α-cristobalite SiO2(101) with 4.9 single silanols per nm², surface O atom (bonded to H and Si, and to Hf of the adsorbate; level with the adsorbate-free surface's top heavy atom) beside the adsorbed product of the step O-HfCl3* + glycol → O-HfCl2(OCH2CH2OH)* + HCl (earlier: HfCl4 binds at O-H and loses Cl as HCl), coverage 0.61 per nm² by r2SCAN ΔSCF on r2SCAN+rVV10 geometries (remark: its lab check passed, but had no case like this; the product may have lower forms) => E_B(O 1s) (adsorbate-free surface E_vac = 0, calibrated to one experimental line) 539.58 eV, ΔBE(O 1s) vs. the substrate peak 1.61 eV, initial-state term of ΔE_B(O 1s) relative to the substrate line 1.45 eV, O 1s core-level shift from the substrate line (final-state part only) 0.16 eV
hydroxylated α-Al2O3(0001), with 15.3 bridging OH per nm², O atom (in C2F3O2; bonded to C, and to Al of the surface) of the adsorbed product of the step OH* + CF3COOH → O2CCF3* + H2O, coverage 0.73 per nm² by HSE06 ΔSCF on r2SCAN+rVV10 geometries (remark: its lab check passed, but had no case like this; the product may have lower forms) => E_B(O 1s) (adsorbate-free surface E_vac = 0, calibrated to one experimental line) 536.68 eV, ΔBE(O 1s) vs. the substrate peak 2.53 eV